Within r2SCAN meta-GGA, hexagonal ZrCuAu (P-6m2) is found to have a field gradient Vzz (Au) of 25.5 ×10²¹ V/m², a field gradient's asymmetry (Au) of 0.00, a quadrupole coupling size (Au) of 338 MHz and a highest NQR line (Au) of 169 MHz.

Within r2SCAN+rVV10, NaAg2AuCl8 (P2/m) is found to have a field gradient Vzz (Ag) of -4.24 ×10²¹ V/m² and a field gradient's asymmetry (Ag) of 0.76.

TaVIrPt (Pmmm) was studied in r2SCAN meta-GGA, where its field gradient Vzz (Ta) equals 4.86 ×10²¹ V/m², its field gradient's asymmetry (Ta) equals 0.76, its quadrupole coupling size (Ta) equals 373 MHz and its field gradient's asymmetry (V) equals 0.41.

monoclinic La4CoPt (C2/c) was studied in r2SCAN meta-GGA, where its field gradient Vzz (Pt) equals -7.40 ×10²¹ V/m² and its field gradient's asymmetry (Pt) equals 0.37.

hexagonal La6IrSn2 (P-62m) was studied in r2SCAN meta-GGA, where its field gradient Vzz (Ir) equals 18.0 ×10²¹ V/m², its field gradient's asymmetry (Ir) equals 0.07, its quadrupole coupling size (Ir) equals 355 MHz, its highest NQR line (Ir) equals 178 MHz, its field gradient Vzz (Sn) equals 2.18 ×10²¹ V/m² and its field gradient's asymmetry (Sn) equals 0.47.

Within r2SCAN meta-GGA, tetragonal LiY2Si2 (P4/mbm) is found to have a field gradient Vzz (Si) of -2.32 ×10²¹ V/m² and a field gradient's asymmetry (Si) of 0.97.

monoclinic AuV2Te6 (C2/m) was studied in r2SCAN+rVV10, where its field gradient Vzz (Au) equals -34.0 ×10²¹ V/m², its field gradient's asymmetry (Au) equals 0.06, its quadrupole coupling size (Au) equals 449 MHz and its highest NQR line (Au) equals 225 MHz.

Zr2Pt2Zn15 (R-3m) was studied in r2SCAN meta-GGA, where its field gradient Vzz (Pt) equals -3.91 ×10²¹ V/m² and its field gradient's asymmetry (Pt) equals 0.00.

tetragonal SrPdAuGa2 (I-4m2) was studied in r2SCAN meta-GGA, where its field gradient Vzz (Au) equals 9.81 ×10²¹ V/m², its field gradient's asymmetry (Au) equals 0.00, its quadrupole coupling size (Au) equals 130 MHz and its highest NQR line (Au) equals 64.9 MHz.

Within r2SCAN+rVV10, orthorhombic BaLaAuS3 (Cmcm) is found to have a field gradient Vzz (Au) of -12.6 ×10²¹ V/m², a field gradient's asymmetry (Au) of 0.72, a quadrupole coupling size (Au) of 167 MHz and a highest NQR line (Au) of 90.6 MHz.

rhombohedral Hf4MnIr2 (R-3m) was studied in r2SCAN meta-GGA, where its field gradient Vzz (Ir) equals -0.67 ×10²¹ V/m² and its field gradient's asymmetry (Ir) equals 0.00.

Within r2SCAN meta-GGA, hexagonal ThAuSi (P-6m2) is found to have a field gradient Vzz (Au) of 11.7 ×10²¹ V/m² and a field gradient's asymmetry (Au) of 0.00.

Within r2SCAN meta-GGA, orthorhombic LaAuGa (Pnma) is found to have a field gradient Vzz (Au) of 23.7 ×10²¹ V/m² and a field gradient's asymmetry (Au) of 0.23.

Within r2SCAN meta-GGA, Nb2FePd9 (P4/mmm) is found to have a field gradient Vzz (Nb) of 0.78 ×10²¹ V/m², a field gradient's asymmetry (Nb) of 0.66, a quadrupole coupling size (Nb) of 6.06 MHz, a highest NQR line (Nb) of 0.973 MHz, a field gradient Vzz (Fe) of 13.2 ×10²¹ V/m² and a field gradient's asymmetry (Fe) of 0.08.

orthorhombic La2RhIrIn4 (Amm2) was studied in r2SCAN meta-GGA, where its field gradient Vzz (Ir) equals 32.1 ×10²¹ V/m², its field gradient's asymmetry (Ir) equals 0.36, its quadrupole coupling size (Ir) equals 633 MHz and its highest NQR line (Ir) equals 323 MHz.

Within r2SCAN meta-GGA, tetragonal TiAgAu (P4/nmm) is found to have a field gradient Vzz (Au) of -20.0 ×10²¹ V/m², a field gradient's asymmetry (Au) of 0.00, a quadrupole coupling size (Au) of 264 MHz and a highest NQR line (Au) of 132 MHz.

Within r2SCAN meta-GGA, rhombohedral IrPt2Sn4 (R-3m) is found to have a field gradient Vzz (Ir) of -20.9 ×10²¹ V/m², a field gradient's asymmetry (Ir) of 0.00, a quadrupole coupling size (Ir) of 412 MHz, a highest NQR line (Ir) of 206 MHz, a field gradient Vzz (Pt) of -16.1 ×10²¹ V/m² and a field gradient's asymmetry (Pt) of 0.00.

hexagonal KHgSb (P63/mmc) was studied in r2SCAN+rVV10, where its field gradient Vzz (Hg) equals 44.6 ×10²¹ V/m² and its field gradient's asymmetry (Hg) equals 0.00.

Sr2PdPt (P4/mmm) was studied in r2SCAN meta-GGA, where its field gradient Vzz (Pt) equals -0.67 ×10²¹ V/m² and its field gradient's asymmetry (Pt) equals 0.00.

Within r2SCAN+rVV10, CaIrF6 (C2/m) is found to have a field gradient Vzz (Ir) of -40.3 ×10²¹ V/m² and a field gradient's asymmetry (Ir) of 0.30.

Within r2SCAN meta-GGA, tetragonal CaRhPtGa2 (I-4m2) is found to have a field gradient Vzz (Rh) of 1.53 ×10²¹ V/m².

monoclinic Ca2RuIrO6 (C2/m) was studied in r2SCAN meta-GGA, where its field gradient Vzz (Ir) equals -18.7 ×10²¹ V/m², its field gradient's asymmetry (Ir) equals 0.64, its quadrupole coupling size (Ir) equals 369 MHz and its highest NQR line (Ir) equals 196 MHz.

Within r2SCAN+rVV10, La6PtSb2 (P-62m) is found to have a field gradient Vzz (Pt) of 25.1 ×10²¹ V/m², a field gradient's asymmetry (Pt) of 0.10 and a field gradient's asymmetry (Sb) of 0.15.

Within r2SCAN meta-GGA, tetragonal HfZr2Au4Sn4 (I-42m) is found to have a field gradient Vzz (Au) of 6.18 ×10²¹ V/m², a field gradient's asymmetry (Au) of 0.49, a quadrupole coupling size (Au) of 81.8 MHz and a highest NQR line (Au) of 42.5 MHz.